First-principles data

monoclinic TaV in P2_1/m / DFT (PBE) / unit-cell parameter a 2.808 Å / b 4.462 Å / c-axis length 5.206 Å / theoretical density 12.01 g/cm³ / nearest-neighbor distance averaged over all atoms 2.667 Å / angle β between the conventional lattice vectors a and c 100.6 degrees
monoclinic Ge3SSeTe in Cm, silver dopant on a germanium site (AgGe) (next to 3 Se and 3 Te), doped at 1 in 12, biaxially strained by -1.5% in the (11-20) plane / DFT (PBE) / unit-cell parameter a 6.841 Å / b 4.003 Å / c-axis length 10.26 Å / mean distance between the dopant and its 6 nearest neighbours 2.913 Å / volume change per atom -0.725 %